First-principles data

Formula	Space group	System	Theory	Remark	Result
the gas-phase reaction ZrBr4 + HF → ZrFBr3 + HBr	-	-	PBE0-D3(BJ)	not checked against measurements	reaction enthalpy change, ΔH_rxn (298 K) -15.1 kJ mol⁻¹; ΔrS(298 K, 1 bar) 21 J/(mol K)
aqueous GeH(GeH₃)₂-H + HF₂⁻ reaction (Ge–H scission in a cluster model of Ge)	-	microsolvated by 2 additional H2O, c(etchant) = 1 mol/L, direct path without an adduct	LC-ωPBE-D3(BJ)/SMD//B3LYP-D4	this method missed its lab check	ΔG of the reactant complex vs. separated reactants (25 °C) 29.2 kJ mol⁻¹; G(TS) − ΣG(isolated reactants) at 25 °C for Ge–F formation and Ge–H scission with H transfer 138.4 kJ mol⁻¹; relative free energy of the product complex (PC) at 25 °C, with the sum of the isolated reactants set to zero 26.0 kJ mol⁻¹
monoclinic HfO2	P21/c	interstitial Ni, charge +2, no free-carrier scattering, averaged over directions	r2SCAN + T-matrix and Boltzmann transport	this method missed its lab check on dopants that give free carriers; the defect's scattering is probably a little low; the host's anharmonic force constants fit less well than usual	defect concentration at which κ_latt(300 K) is 10% below its defect-free value 6.7e+19 per cm³
amorphous SiO₂ bearing 4.1 OH groups per square nanometer	-	C atom (in C12H34N4Zr; bonded to 3 H and C; 1.3 Å above the adsorbate-free surface's top heavy atom; one of 3 alike) of reacted Zr(NEtMe)4 (turned into C12H34N4Zr (with H2 from the slab, on O)), adsorption density 0.69 nm⁻²	HSE06 ΔSCF on r2SCAN+rVV10 geometries	its lab check passed, but had no case like this; one small patch, and a learned potential made the glass; the surface is metastable, as it has a lower form; other products may be lower	carbon 1s ionisation energy referred to the adsorbate-free surface's vacuum level after calibration against a single measured line 290.66 eV
H interstitial near the SiO₂/4H-SiC(11̄00) interface	-	2.3 Å into the amorphous SiO2 from interface 1, bonded to 1 O at charge +1, bonded to 1 O at charge -1, Fermi level at the VBM of 4H-SiC, against H2 molecules	DFT-HSE06	one site in one model; its depth differs with its charge; not checked against measurements	ΔHf (q = +1) -0.97 eV
NbN	P-6m2	H migration by the interstitial mechanism	DFT-r2SCAN	not checked against measurements	migration barrier for 3D diffusion without ZPE correction 2.23 eV; migration energy for three-dimensional diffusion including zero-point energy 2.23 eV
AlN(0001) slab with a mixed top termination of 75% Al–NH₂ and 25% Al–NH₃	-	F atom (bonded to B; accepting 2 H bonds from N; one of 3 alike) of intact adsorbed BF3, adsorption density 1.00 nm⁻²	r2SCAN ΔSCF on r2SCAN+rVV10 geometries	its lab check passed, but had no case like this; the slab has an unscreened polarization field; the slab's own field lowers the top's lines by roughly 0.55 eV against the substrate's	fluorine 1s ionisation energy referred to the adsorbate-free surface's vacuum level after calibration against a single measured line 689.82 eV
layer of F adatoms on Si-terminated ZrSi₂(021) (lattice parameters c < a < b)	-	A = 0.92 nm²	rev-vdW-DF2	the surface itself rearranges	work function at a coverage of 6.6 per nm² 5.18 eV; Bader net charge per adsorbed species (mean) at 6.6/nm² -0.86 e; work function at a coverage of 10.9 per nm² 5.61 eV; Bader net charge per adsorbed species (mean) at 10.9/nm² -0.86 e; work function at a coverage of 13.1 per nm² 5.72 eV; Bader net charge per adsorbed species (mean) at 13.1/nm² -0.85 e
the reaction Ru(acac)* + H* → Ru* + Hacac* on Ru(10-11)	-	Hacac: acetylacetone (enol), acac: acetylacetonate	optB88-vdW//rev-vdW-DF2	this method puts whole depositions too far uphill; close to its periodic image, so may depend on the cell's size	energy change of the surface reaction, each species adsorbed on its own 0.61 eV
amorphous phase of Si₄O₅N₂	-	reaction Si-O + H2O → Si-OH + H-O of one molecule with one Si-O bond, at one Si–O–Si linkage of 91°, 1.65 Å breaking bond selected for a low-energy saddle point, target Si bonded to 2 O and 2 N, leaving O to 2 Si	r2SCAN+rVV10	not checked against measurements; a learned potential made the glass	encounter complex energy relative to the infinitely separated molecule and glass -0.32 eV
gas-phase reaction Cu(nacnac) → Cu + nacnac	-	nacnac: N,N'-dimethyl-2,4-pentanediiminato	PBE0-D3(BJ)	not checked against measurements	bond strength as the dissociation enthalpy at T = 298 K 332.4 kJ mol⁻¹; ΔrS(298 K, 1 bar) 163 J/(mol K)
dissociation step *Al(CH₃)₃ → *Al(CH₃)₂ + *CH₃ on F/Mo(110) with 10.7 F atoms per nm² already on the surface	-	A = 1.12 nm²	optB88-vdW//rev-vdW-DF2	the same calculation in rev-vdW-DF2 missed its lab check on clean surfaces' barriers; the layer has a lower arrangement that the search missed; the saddle has no imaginary mode on a rigid slab; the layer rearranges into a higher form than its reference, and a lower one may exist	transition-state energy relative to the gas-phase reactant -1.30 eV
gas-phase reaction TiH4 → TiH3 + H	-	-	a collision-limit estimate on r2SCAN-D4//PBE0-D3(BJ)	not checked against measurements	upper limit of log10 k∞ (k∞ in s⁻¹) at 200 °C -9.5; upper limit of log10 k∞ (k∞ in s⁻¹) at 300 °C -4.9; upper limit of log10 k∞ (k∞ in s⁻¹) at 400 °C -1.6
F in place of one W atom 2.2 Å below the W(110) surface	-	-	BEEF-vdW on rescaled rev-vdW-DF2 geometries	the same calculation in rev-vdW-DF2 missed its lab check on pure metals	energy to replace one tungsten atom with fluorine, referred to gaseous HF less half a molecule of H₂ and to solid tungsten 4.33 eV; segregation energy relative to the equivalent site 4.4 Å below the surface (negative if this site is favored) -0.56 eV
amorphous Ga-Zn-O with Ga:Zn = 1:2	-	Ga atom (bonded to 5 O; 3.76 Å from the defect) at interstitial H (charge +1; as a hydroxyl; nearest metals Zn at 2.5 Å, Zn at 2.5 Å, Zn at 2.7 Å, Zn at 2.9 Å and Zn at 3.2 Å)	DFT-r2SCAN	such values missed their lab check; a learned potential made the glass; includes a lasting rearrangement of the glass	NQCC C_Q for Ga-71 -10.6 MHz; quadrupolar asymmetry parameter ηQ 0.43
bixbyite In₂O₃	Ia3̄	oxygen divacancy, lowest-energy structure taken separately for each charge	DD-r2SCAN	the pair may not be bound; its two charges lie on unlike sites or axes; not checked against measurements	trap level Et − Ev (4+/2+) 1.92 eV; shift per unit pressure of the (+4/+2) defect level measured from the valence band edge, ET − EV -24 meV/GPa; pressure coefficient of the energy separation from the (+4/+2) level up to the CBM 60 meV/GPa